First-principles data

DFT (PBEsol) run on YbTe, (001) film, about 12 Å thick, with Zn for the outermost Yb (remark: doubtful) finished: electronic DOS in a window of about ±0.2 eV centered on the Fermi energy = 4.727 states/eV per atom